Within DD-r2SCAN, C on Si's site next to a vacancy of Si in 4H-SiC (space group P63mc) (on the hexagonal site of Si and the hexagonal site of Si, net spin 1 μB at charge +1 and 0 μB at charge 0) (remark: the same atoms are lower as another defect; may be a broken-symmetry spin state; the spin is unsure) is found to have a mass-weighted displacement ΔQ between the charge states (+1/0) of 1.54 amu^½ Å and a largest displacement of an atom between the charge states (+1/0) of 0.25 Å.